First-principles data

compound & space group & system & theory & remark & result \\
\hline
β-Si$_{3}$N$_{4}$ & - & Si self-interstitial, charge +3, spin 1/2, about Cs symmetry, nucleus: N with 3 Si at 1.74 Å, 3.36 Å from the atom with the most spin & r2SCAN on HSE06 geometries & - & ¹⁴N quadrupole coupling constant e²qQ/h -2.09 MHz; spin-up minus spin-down electron count in the atom's Voronoi cell 0.040 electrons \\
wurtzite GaN & - & Co in an interstitial position, charge +1, spin 1, about C3v symmetry, nucleus: N with 4 Ga at 1.96 to 2.00 Å, 2.41 Å from the atom with the most spin, mean of 3 alike & r2SCAN on HSE06 geometries & - & ¹⁴N quadrupole coupling constant e²qQ/h -0.45 MHz; spin-up minus spin-down electron count in the atom's Voronoi cell 0.038 electrons \\
sinoite (Si$_{2}$N$_{2}$O) & - & substitutional Al impurity at the Si site, charge +1, spin 1, about C1 symmetry, nucleus: N with 2 Si at 1.69 to 1.71 Å and 1 Al at 1.79 Å, 2.9 Å from the atom with the most spin & r2SCAN on HSE06 geometries & - & ¹⁴N quadrupole coupling constant e²qQ/h -1.00 MHz; spin-up minus spin-down electron count in the atom's Voronoi cell 0.095 electrons \\
monoclinic Ga$_{2}$O$_{3}$ & - & N-vacancy pair ($\mathrm{N_{O}}$–$\mathrm{V_{Ga}}$), charge +3, spin 1/2, on the Ga site with 4 O at a mean 1.84 Å and the O site with 3 Ga at a mean 1.91 Å, about Cs symmetry, nucleus: N with 3 O at 1.32 to 1.33 Å, part of the defect and with the most spin & r2SCAN on HSE06 geometries & - & ¹⁴N quadrupole coupling constant e²qQ/h -5.56 MHz; spin-up minus spin-down electron count in the atom's Voronoi cell 0.467 electrons \\
w-AlN & - & substitutional Ge impurity at the N site, charge +2, spin 3/2, about C3v symmetry, nucleus: N with 4 Al at 1.86 to 1.90 Å, 2.96 Å from the atom with the most spin, mean of 3 alike & r2SCAN on HSE06 geometries & - & ¹⁴N quadrupole coupling constant e²qQ/h -0.27 MHz; spin-up minus spin-down electron count in the atom's Voronoi cell 0.107 electrons \\
α-Al$_{2}$O$_{3}$ & R-3c & N-N pair ($\mathrm{N_{O}}$–$\mathrm{N_{O}}$), charge +1, spin 1/2, about C1 symmetry, nucleus: N with 1 N at 1.42 Å and 3 Al at 1.86 to 2.01 Å, part of the defect, 1.42 Å from the atom with the most spin & r2SCAN on HSE06 geometries & the sign means little, as η is near 1 & ¹⁴N quadrupole coupling constant e²qQ/h -5.13 MHz \\
monoclinic InGaZnO$_{4}$ & P2/m & N-N pair ($\mathrm{N_{O}}$–$\mathrm{N_{O}}$), Ga and Zn ordered in rows, charge +3, spin 1/2, on the O site with 2 Ga and 2 Zn at a mean 1.99 Å and the O site with 1 Ga and 3 In at a mean 2.15 Å, about Cs symmetry, nucleus: N with 1 N at 1.18 Å and 1 Ga at 1.98 Å, part of the defect, 1.18 Å from the atom with the most spin & r2SCAN on HSE06 geometries & - & ¹⁴N quadrupole coupling constant e²qQ/h 3.89 MHz; spin-up minus spin-down electron count in the atom's Voronoi cell 0.278 electrons \\
monoclinic HfO$_{2}$ & P2$_{1}$/c & N-N pair ($\mathrm{N_{O}}$–$\mathrm{N_{O}}$), charge +2, spin 1, on the O site with 3 Hf at a mean 2.08 Å and the O site with 3 Hf at a mean 2.08 Å, about C1 symmetry, nucleus: N with 1 N at 1.27 Å and 2 Hf at 2.22 to 2.26 Å, part of the defect and with the most spin & PBEsol on HSE06 geometries & the sign means little, as η is near 1 & ¹⁴N quadrupole coupling constant e²qQ/h 0.79 MHz \\
α-quartz SiO$_{2}$ & - & Mg-N pair ($\mathrm{Mg_{Si}}$–$\mathrm{N_{O}}$), charge +2, spin 1/2, about C1 symmetry, nucleus: N with 2 O at 1.31 to 1.47 Å, part of the defect and with the most spin & r2SCAN on HSE06 geometries & - & ¹⁴N quadrupole coupling constant e²qQ/h 5.52 MHz; spin-up minus spin-down electron count in the atom's Voronoi cell 0.760 electrons \\
4H-SiC & - & As-N pair ($\mathrm{As_{Si}}$–$\mathrm{N_{i}}$), 4H polytype, charge +1, spin 1/2, on the quasi-cubic site of Si, about C1 symmetry, nucleus: N with 1 C at 1.35 Å and 2 Si at 1.70 to 1.72 Å, part of the defect, 1.35 Å from the atom with the most spin & r2SCAN on HSE06 geometries & - & ¹⁴N quadrupole coupling constant e²qQ/h -3.39 MHz; spin-up minus spin-down electron count in the atom's Voronoi cell 0.076 electrons \\
c-Si & - & N-O pair ($\mathrm{N_{Si}}$–$\mathrm{O_{i}}$), charge 0, spin 1/2, about C1 symmetry, nucleus: N with 3 Si at 1.79 to 1.85 Å, part of the defect, 3.21 Å from the atom with the most spin & r2SCAN on HSE06 geometries & - & ¹⁴N quadrupole coupling constant e²qQ/h -2.74 MHz; spin-up minus spin-down electron count in the atom's Voronoi cell 0.056 electrons \\